Within OFR2, AlGa3TiO8 (Cm) is found to have a theoretical direct gap E_g,dir of 2.699 eV.
B1 zinc oxide was studied in GW (G₀W₀@HSE06), where its theoretical direct gap E_g,dir equals 4.375 eV. In the lab, ZnO (P63mc) shows a band gap of 3.4 eV (298 K).
GaAl7P8 (P3m1) was studied in PBEsol, where its theoretical direct gap E_g,dir equals 1.896 eV.
Within TASK, Sn3S5Se (Cm) is found to have a theoretical direct gap E_g,dir of 1.976 eV.
Within HSEsol, YAuO2 (R-3m) is found to have a theoretical direct gap E_g,dir of 3.575 eV.
Ag2B2TeS2Se (C2) ((001) biaxial strain, ε = +1.2%) was studied in MN15-L, where its theoretical direct gap E_g,dir equals 1.961 eV.
Pb6ZnSTe6 (R3m) was studied in r²SCAN (remark: doubtful: the cells may differ in a second way, such as a distortion that only some of them made, so their differences needn't come from the stated change), where its theoretical direct gap E_g,dir equals 0.981 eV.
Hf3PtS3Se5 (P3m1) was studied in HISS+SOC, where its theoretical direct gap E_g,dir equals 1.813 eV.
Within B3PW91, InSbV2O8 (P2) is found to have a theoretical direct gap E_g,dir of 3.988 eV.
BaBiO2Br (I4mm) (lattice parameters set to BaBiO2I values) was studied in r²SCAN, where its theoretical direct gap E_g,dir equals 2.659 eV.
Within HSE06, MgCd2Se2Te (Cm) is found to have a theoretical direct gap E_g,dir of 1.838 eV.
Cd5S3Te2 (R3m) was studied in HSE06, where its theoretical direct gap E_g,dir equals 0.686 eV.
Within HSE06, tin disulfide (Fd-3m) (uniaxially strained by -1.2% along [001]) is found to have a theoretical direct gap E_g,dir of 2.178 eV, an energy difference ΔE with respect to the unstrained lattice of 0.551 meV/atom and a tension-positive uniaxial stress of -0.611 GPa. When unstrained SnS2 (CdI2 type, P-3m1) is measured, the smallest direct gap is 2.88 eV (single crystal, forbidden direct transitions, optical absorption).
IrSbP (P21/c) was studied in LDA, where its theoretical direct gap E_g,dir equals 0.932 eV.
Within TASK, YGaAl2N4 (Cm) is found to have a theoretical direct gap E_g,dir of 4.051 eV.
MgHgZn2Se4 (P-4m2) was studied in HSE06, where its theoretical direct gap E_g,dir equals 1.659 eV.
Ga2TeS (P-3m1) (shear strain of +6.75% between the [1-100] and [0001] directions) was studied in HSE06+D3, where its theoretical direct gap E_g,dir equals 1.490 eV, its energy difference ΔE with respect to the unstrained lattice equals 1.614 meV/atom and its τ_shear equals 0.059 GPa.
Within PBEsol, B2CSe (I-42d) is found to have a theoretical direct gap E_g,dir of 0.590 eV.
RbBa2TaO5 (Immm) (on the lattice of RbSr2TaO5) was studied in DSH, where its theoretical direct gap E_g,dir equals 6.439 eV.
Within r²SCAN, Ca2La2CuAgP4 (Cm) is found to have a theoretical direct gap E_g,dir of 0.469 eV.
MgCd3S2Te2 (Fmm2) was studied in HSE06, where its theoretical direct gap E_g,dir equals 1.704 eV.
Sc4InYN6 (C2/m) was studied in HSE06, where its theoretical direct gap E_g,dir equals 2.533 eV.
RbHS (P21/m) (-1.5% biaxial strain in the (010) plane) was studied in r²SCAN+D3(BJ)-ATM, where its theoretical direct gap E_g,dir equals 3.773 eV.
Cu2ZnSiSe2Te2 (Fmm2) (uniaxially strained by +1% along [001]) was studied in HISS, where its theoretical direct gap E_g,dir equals 1.398 eV, its energy difference ΔE with respect to the unstrained lattice equals 0.394 meV/atom and its tension-positive uniaxial stress equals 0.539 GPa.